TiV$_3$O$_8$ (Cc) by r2SCAN+U => conduction-band density-of-states effective mass 2.2 m₀, effective density of states in the conduction band at 300 K 8.2e+19 cm^-3, ΔE to next CB (same spin) 0.00 eV, opposite-spin CB edge relative to the overall CB minimum 0.86 eV, effective mass of holes 2.9 m₀, valence-band density-of-states effective mass 3.4 m₀
Y8RuPd2 (C2/m) by r2SCAN => product of resistivity and electron mean free path along the least favourable axis 34.5 ×10⁻¹⁶ Ω m², transport spin polarisation 0.0 %